Calculated properties

In5As4Sb (#160) by GFN1-xTB (tight binding) (remark: without LO-TO splitting) -> highest Γ-point phonon frequency 233 1/cm
Nb6NiAu (#200) by SevenNet-l3i5 (machine-learned potential) -> formation energy per atom -0.05 eV per atom
LiAgPb2I6 (#146), 2 GPa by r2SCAN -> atomic volume 35.3 Å3/atom
AgInSn2 (#123), strained +4.5% in shear between [100] and [001] by r2SCAN+SOC -> mean density of states in a window of roughly ±0.2 eV centred on E_F 0.387 states/eV per atom, mean Fermi velocity ⟨v_F⟩ 9.522 10⁵ m/s, shear stress 0.218 GPa
Ga4SnSb2Te (#121) by r2SCAN -> calculated density 5.429 g/cm³, mean nearest-neighbour distance 2.645 angstrom, lattice parameter a 6.162 angstrom, cell parameter along the c axis 12.39 angstrom, ⟨d_NN⟩ (Te site, 4-fold coordination) 2.752 angstrom
VRu2Hg (Fm-3m), at 10 GPa by HSE06 -> calculated E_gap 0.00 eV
Ca2LaFeO6 (#225) by HSE06 (remark: not the ground state; doubtful: two programs disagree under PBEsol) -> lowest ω_opt(Γ) (< 0 if imaginary) -222.7 1/cm
TiCoBi (F-43m) by vdW-DF3-opt2 -> calculated E_gap 0.91 eV
γ-TiAl (#123), [001] axis strained uniaxially by -1% by HSE06 -> mean density of states in a window of roughly ±0.2 eV centred on E_F 0.556 states/eV per atom, mean Fermi velocity ⟨v_F⟩ 5.431 10⁵ m/s, strain energy 0.952 meV per atom, uniaxial stress (+ tensile, − compressive) -1.670 GPa
Ru4CoNi5 (#10) by PBEsol+DMFT -> maximum dynamically screened moment of a d shell in the paramagnetic state 1.359 Bohr magnetons, max. instantaneous d moment 1.777 Bohr magnetons, QP mass enhancement 2.492
Cu3In (Pm-3m) by HSEsol (remark: without LO-TO splitting) -> highest Γ-point phonon frequency 208 1/cm
ZnTe (F-43m), +2.4% uniaxial strain along [110] by HSE06 -> calculated minimum vertical band gap 2.113 eV [experimental value: unstrained ZnTe (cubic, F-43m): band gap = 2.2 eV (298 K)]